PET-OMat-S (machine-learned potential) run on hexagonal Sr2AgAuAs2 (P-6m2) (remark: without LO-TO splitting) finished: highest-frequency Γ mode without LO–TO splitting = 170 cm⁻¹
DFT-r2SCAN run on orthorhombic Ru3Ir (Pmm2), +1.5% equibiaxial strain in (010) finished: a = 2.756 Å, lattice constant b = 4.258 Å, c-axis lattice parameter = 4.780 Å, mass density = 14.67 g/cm³, mean nearest-neighbour (NN) spacing = 2.655 Å, shortest Ir nearest-neighbour distance = 2.661 Å
HSE06@PBE run on M'-lutetium tantalate (P2/c) finished: calculated band-gap energy = 6.0 eV
RPBE run on tetragonal Ba2LiScO4 (P4/mmm), +1% biaxial strain in (001), no Poisson relaxation finished: electron effective mass = 0.54 m_0